Simulation summary

compound  system  theory  remark  result
HCl adsorbate on a clean IrO2(110) substrate  coverage 0.83 per nm², reacted: split into Cl (on Ir) and H (on O), 1 Cl-H bond opened  r2SCAN+rVV10  the thin slab distorts  minimum Cl-Ir distance between adsorbate Cl and surface Ir 2.29 Å; minimum H-O distance between adsorbate H and surface O 0.98 Å; smallest H-acceptor separation among surface-donated O-H···Cl hydrogen bonds 2.28 Å
SiH2Cl2 adsorbed on Si-terminated IrSi(011) (axes b < a < c) precovered with 19.1 Ir per nm²  A = 1.57 nm²  rev-vdW-DF2  the surface itself rearranges; it may split as it lands  nearest surface Ir distance from adsorbate Cl 2.53 Å; d_max(Cl-Si) within the adsorbate 2.10 Å; intra-adsorbate Si–H bond length 1.48 Å